First-principles data

Task: estimate the hybrid DFT (HSE06) result for intermetallic TaTi2Al4 (I4/mmm, #139).
Answer: density of states within about 0.2 eV of the Fermi level 0.388 states/eV per atom